DFT results

We ran SevenNet-l3i5 (machine-learned potential) on rhombohedral ordered Hg0.5Zn0.5Se0.5Te0.5 in R3m, #160 (-3% biaxial strain in the (10-10) plane) (remark: without LO-TO splitting) and found that its highest-frequency Γ mode without LO–TO splitting is 173 1/cm.
We ran mBJ on Ta2O5 in Pmmn and found that its computed electronic band gap is 3.58 eV. Measurements on Ta2O5 (phase not stated) find a band gap of 4.0 eV.
When trigonal ordered Sn0.2Si0.8C in P3m1, #156 is calculated with PET-OMAD-S (machine-learned potential), the lowest zone-center optical phonon frequency (negative if imaginary) is 95.05 1/cm.
When Hf3N2O3 in Cmcm (-2.25% uniaxial strain along [100]) is calculated with GGA-PBEsol, the directionally averaged hole effective mass (harmonic mean) is 0.821 m₀, the strain energy E_s is 5.203 meV atom⁻¹ and the uniaxial stress (+ tensile, − compressive) is -5.262 GPa.